Calculated properties

[rev-vdW-DF2//r2SCAN+rVV10] hexamethyldisiloxane adsorbed on hydroxylated α-Al2O3(0001), with 15.3 bridging OH per nm², coverage 0.73 per nm², intact (remark: not checked against measurements): adsorption energy (negative if bound) = -0.69 eV
[RPBE//r2SCAN+rVV10] Ru(0001) with a terrace F coverage of 1.0 nm⁻², etch step *RuOF + *F → RuOF2(g) (the Ru is an adatom, and takes F from the terrace), 1.01 nm² cell (remark: not checked against measurements; its electronic state is in doubt): reaction energy (to the adsorbed products, before desorption) = 0.25 eV
[rev-vdW-DF2//r2SCAN+rVV10] bare Ir(111), reaction N2H4 → NH2* + NH2* (dissociative adsorption), 1.02 nm² cell (remark: not checked against measurements): adsorption energy before reaction (negative if bound) = -1.59 eV, reaction energy (from the separated reactants to the product) = -1.69 eV, reaction energy (from the separated reactants to the product, at the best site found) = -2.43 eV
[rev-vdW-DF2] SiH2Cl adsorbed on Si-terminated CoSi2(111) precovered with 6.3 CH2CHCH2 per nm², 1.12 nm² cell (remark: this method missed its lab check on clean surfaces; the surface itself rearranges; the layer rearranges into a higher form than its reference, and a lower one may exist; the search may have missed a lower arrangement of the layer): formation energy (against SiH4(g), HCl(g) and H2(g)) = -0.35 eV, change in adsorption energy from the clean surface (positive if weaker) = 1.39 eV
[r2SCAN on r2SCAN+rVV10 geometries] OH-terminated m-HfO₂(-111) (terminal OH: 2.3 nm⁻², bridging OH: 2.3 nm⁻²), C atom (in C10H24MoN3; bonded to N and 3 C; C-N 1.44 Å, C-C 1.53 to 1.54 Å) of the adsorbed product of the step O-H* + Mo(NtBu)2(NMe2)2 → O-Mo(NtBu)2(NMe2)* + HNMe2, coverage 0.76 per nm² (remark: the product may have lower forms): Bader charge of C (ground state) = 0.46 e, Bader charge of C (with the core hole, counting its charge) = -0.67 e, adsorbate's gain of Bader electrons with the core hole (which overstates the charge transfer) = 0.20
[r²SCAN] substitutional Cu on the Ta site in amorphous TaB₂, mean over sites (remark: not checked against measurements; a learned potential made the glass; some hops end in hardly any well; some hops differ from the host atom's; sites were chosen for an easy hop of the host's atom): activation energy of the vacancy hop relative to Ta's own (barrier difference less binding) = -1.47 eV
[optB88-vdW//r2SCAN+rVV10] clean (110) facet of W, reaction RuCpEt(CO)2 → Ru(C5H5)Et(CO)* + CO* (RuCpEt(CO)2 = dicarbonyl(cyclopentadienyl)(ethyl)ruthenium), 1.13 nm² cell (remark: not checked against measurements): reaction energy (from the separated reactants to the adsorbed products) = -4.16 eV
[r2SCAN+rVV10] H adsorbed on Si(100)-(2×1):Br, one Br per dimer atom, coverage 0.85 per nm² (remark: a bond of the surface opens): net Bader charge on the adsorbate = -0.67 e, vacuum level shift on adsorption = -0.06 eV, magnitude of the adsorbate's Hirshfeld spin moment = 0.01 μB
[CCSD(T)-corrected RPA+rSE//r2SCAN+rVV10] acetic acid adsorbed on amorphous Si3N4 with 4.3 NH2 and 4.3 NH per nm², coverage 0.86 per nm², intact (remark: not checked against measurements; one small patch, and a learned potential made the glass; the surface is metastable, as it has a lower form): adsorption energy (negative if bound) = -0.84 eV
[r2SCAN+rVV10] bare TiN(100), reaction [C4H9S]* + Ru(EtCp)2 → EtCp* + [C4H9S]Ru(EtCp) (Ru(EtCp)2 = bis(ethylcyclopentadienyl)ruthenium) at a full inhibitor layer of butanethiol (bound by BuSH → C4H9S* + ½ H2; 5.6 per nm²), less one molecule per cell,, 1.78 nm² cell (remark: not checked against measurements; from a constrained structure, not a true saddle; the reference layer relaxed to a lower form): transition-state energy (relative to the separated reactants) = 4.22 eV, activation barrier (from the adsorbed state) = 4.84 eV
[optB88-vdW//r2SCAN+rVV10] clean (110) facet of Mo, reaction MoCl5 → MoCl4* + Cl* at a full inhibitor layer of butanoic acid (bound by nPrCOOH → C4H7O* + O* + ½ H2; 3.9 per nm²), less one molecule per cell,, 1.54 nm² cell (remark: not checked against measurements; other bonds change too): transition-state energy (relative to the separated reactants) = -2.65 eV, reaction energy (from the separated reactants to the adsorbed products) = -3.33 eV
[transition-state theory on HSE06-D3(BJ)//r2SCAN+rVV10 with a CCSD(T) cluster correction] otherwise hydrogen-terminated Si(110) surface, reaction Si2H6(g) → SiH3* + SiH3* (dissociative adsorption; SiH3 goes to the Ge atom and SiH3 to the Si atom) at two bonded surface atoms (bare Si and bare Ge), 1.25 nm² cell (remark: r2SCAN+rVV10 missed its lab check on barriers): log10 of the rate constant of crossing the barrier in s⁻¹ (from the adsorbed state, 800 °C) = 8.8, log10 of the rate constant of crossing the barrier in s⁻¹ (from the adsorbed state, 1000 °C) = 9.3